First-principles data

Crystal	Space group	System	Method	N(E) within ~0.2 eV of E_F [states/eV per atom]
PtAgBi2(10-10)	P-3m1	7.7-Å-thick slab	r2SCAN+SOC	0.551
Pd2Au(001)	C2/c	6.9-Å-thick slab	r2SCAN meta-GGA	1.672
D0a NbNi3(001)	-	13.5-Å-thick slab	r2SCAN meta-GGA	0.621
Ta3Mo(010)	Immm	4.6-Å-thick slab	r2SCAN+SOC	1.244
TiPdGe(11-20)	P-6m2	8.5-Å-thick slab	GGA-PBEsol	0.843
CaAuGa	-	(100) film, about 8 Å thick (on the ordered crystal's own axes), with Ba for the outermost Ca	HSE06 hybrid DFT	0.417
fcc platinum(311)	-	9.5-Å-thick slab	r2SCAN meta-GGA	1.679
Ca5AuZn4(110)	P4/mmm	5.1-Å-thick slab	HSE06 hybrid DFT	0.459